Computed values

a-SiO₂ (4.1 OH/nm²), (cyclopentadienyl)tris(dimethylamido)hafnium adsorbed on a full inhibitor layer of butyl(dimethylamino)dimethylsilane (bound by SiMe2(nBu)(NMe2) + H* → SiC6H15* + C2H7N; 2.1 per nm²), 1.45 nm² cell / r2SCAN+rVV10 (remark: one patch of a glass that a learned potential made; the slab has a lower form) / shortest distance from the molecule's H to an inhibitor's H 2.13 Å / height of the precursor's Hf above the undisturbed layer's top heavy atom -0.1 Å / net Bader charge of the adsorbed molecule 0.01 e
Ru (0001), bare, trichloro(cyclopentadienyl)hafnium adsorbed on a full inhibitor layer of bis(dimethylamino)dimethylsilane (bound by SiMe2(NMe2)2 → SiC6H17N2* + ½ H2; 1.9 per nm²), 1.57 nm² cell / r2SCAN+rVV10 / shortest distance from the molecule's H to an inhibitor's H 2.17 Å / height of the precursor's Hf above the undisturbed layer's top heavy atom 1.9 Å / net Bader charge of the adsorbed molecule -0.01 e
bare Cu(111), (cyclopentadienyl)tris(dimethylamido)hafnium adsorbed on a full inhibitor layer of ethanethiol (bound by EtSH → C2H5S* + ½ H2; 6.1 per nm²), 1.48 nm² cell / r2SCAN+rVV10 / shortest distance from the molecule's H to an inhibitor's H 2.39 Å / height of the precursor's Hf above the undisturbed layer's top heavy atom 4.4 Å / net Bader charge of the adsorbed molecule 0.01 e
W (110), bare, Mo(C6H6)2 adsorbed on a full inhibitor layer of (dimethylamino)trimethylsilane (bound by SiMe3(NMe2) → SiC5H14N* + ½ H2; 2.0 per nm²), 1.48 nm² cell / r2SCAN+rVV10 (remark: it binds more strongly between the inhibitors; the adsorbed precursor has a lower state, perhaps behind a barrier) / shortest distance from the molecule's H to an inhibitor's H 2.25 Å / height of the precursor's Mo above the undisturbed layer's top heavy atom 2.7 Å / net Bader charge of the adsorbed molecule 0.01 e